* a Si vacancy with added 4 H near the interface of Si4O5N2 on Si(001), 1.0 Å into the Si from interface 1: DFT-HSE06 (remark: one site in one model; shallow levels aren't counted) stable charge across the gap of Si 0.00 e
* silicon monovacancy near the interface of HfSiO4 with the (001) face of silicon, 3.1 Å inside the Si from Si/HfSiO4 interface 1 (top (001) face of Si), site with 4 bonds to Si: HISS (remark: one site in one model; shallow levels aren't counted; includes a wider rearrangement of the stack; the defect moves or rebonds away from this site) stable charge across the gap of Si 0.00 e
* an O vacancy near the interface of Hf0.5Zr0.5O2/SiO2 on Si(001), 1.0 Å into the amorphous SiO2 from interface 4, the lower (001) face of Si against SiO2, at a site bonded to 2 Si: HISS (remark: one site in one model; shallow levels aren't counted) stable charge across the gap of Si 0.00 e
* B replacing one Si atom near the interface of the Si3N4/Si(001) stack after H addition, depth in Si = 3.8 Å, relative to interface 1: HISS (remark: one site in one model; shallow levels aren't counted) stable charge across the gap of Si 0.00 e